Task: estimate the r²SCAN result for the (2 1 1) facet of cubic Sc2NF3 (Pn-3m).
Answer: surface energy 0.15 J/m²

Task: estimate the r²SCAN result for the (0001) facet of rhombohedral ZnAl2Ir2O7 (R3m) (remark: may be polar).
Answer: surface energy 1.58 J/m²

Task: estimate the r²SCAN result for the (1 0 0) facet of orthorhombic BaRh (Pnma).
Answer: surface energy 0.66 J/m²

Task: estimate the PBE result for the (112) surface of Lu3Zr (I4/mmm).
Answer: surface energy 1.18 J/m²

Task: estimate the r2SCAN+rVV10 result for the (11-20) facet of trigonal BaAlSnH (P3m1).
Answer: surface energy 0.91 J/m²

Task: estimate the r²SCAN result for the (1 0 1) facet of tetragonal CaUCoSi6 (P4mm).
Answer: surface energy 1.23 J/m²

Task: estimate the r2SCAN+rVV10 result for the (1 1 1) facet of alpha-SrCN2.
Answer: surface energy 0.69 J/m²

Q: What does r2SCAN+rVV10 give for the (110) surface of Ba3Ir4Ge4 (I-43m)?
A: The surface energy is 1.12 J/m².

Q: What does r²SCAN give for the (1 0 1) facet of orthorhombic KAu3Sn3 (Pmmn)?
A: The surface energy is 0.49 J/m².

Q: What does PBE give for the (1 0 3) facet of tetragonal Pd2ZnH2 (I4/mmm)?
A: The surface energy is 0.74 J/m².

Q: What does r2SCAN+rVV10 give for the (1 1 1) facet of cubic Pa3SnB (Pm-3m)?
A: The surface energy is 1.74 J/m².

Task: estimate the PBE result for the (0001) facet of rhombohedral LiBa2Ir3 (R-3m).
Answer: surface energy 0.48 J/m²

Q: What does r²SCAN give for the (0 0 1) facet of tetragonal CsNaPd4As4 (P4/mmm)?
A: The surface energy is 0.31 J/m².

Task: estimate the r2SCAN+rVV10 result for the (0 0 1) facet of tetragonal CaPd2Ge2 (I4/mmm).
Answer: surface energy 1.26 J/m²

Q: What does r2SCAN+rVV10 give for the (0001) facet of trigonal TlLaTeSe (P3m1) (another termination)?
A: The surface energy is 0.41 J/m².

Q: What does r2SCAN+rVV10 give for the (210) surface of La(CN)3 (Fm-3m) (remark: perhaps lowered by a distortion)?
A: The surface energy is 0.48 J/m².

Q: What does r²SCAN give for the (116) surface of CuZnS2 (P-4m2)?
A: The surface energy is 0.54 J/m².

Task: estimate the r2SCAN+rVV10 result for the (3 1 1) facet of CdSc2S4 thiospinel.
Answer: surface energy 0.88 J/m²

Task: estimate the r2SCAN+rVV10 result for the (1 0 1) facet of monoclinic MoS3 (P2_1/m) (remark: perhaps lowered by a distortion).
Answer: surface energy 0.26 J/m²

Q: What does PBE give for the (1 0 0) facet of orthorhombic LaAu (Pnma)?
A: The surface energy is 0.84 J/m².

Task: estimate the r²SCAN result for the (0 0 1) facet of tetragonal ScCu3 (I4/mmm).
Answer: surface energy 1.65 J/m²

Q: What does PBE give for the (10-13) surface of BaAlSi (P63/mmc)?
A: The surface energy is 0.72 J/m².

Q: What does PBE give for the (211) surface of CsCl-type YTl (Pm-3m)?
A: The surface energy is 0.85 J/m².

Q: What does r²SCAN give for the (0 0 1) facet of orthorhombic LaPdGe2 (Cmcm)?
A: The surface energy is 0.96 J/m².